Compound, Symmetry, Case, Functional, Plasma energy from the DMFT conductivity integrated up to 0.5 eV [eV]
Sr2FeO4, I4/mmm, -, "r2SCAN+DMFT at 600 K with no U on the anions, paramagnetic, from the conductivity under 0.5 eV", 1.18
NdCo2In, Pmma, -, "r2SCAN+DMFT at 600 K with a fixed double counting, paramagnetic, from the conductivity under 0.5 eV", 4.26
Fe3Co, P4/mmm, -, "r2SCAN+DMFT at 600 K with a fixed double counting, paramagnetic, from the conductivity under 0.5 eV", 5.46
ErFe2Ge2, I4/mmm, "j: 0.3, double counting: fixed, bands: r2scan, kelvin: 600, wavelength: 5000", "r2SCAN+DMFT at 600 K with J = 0.3 eV and a fixed double counting, paramagnetic, from the conductivity under 0.5 eV", 3.62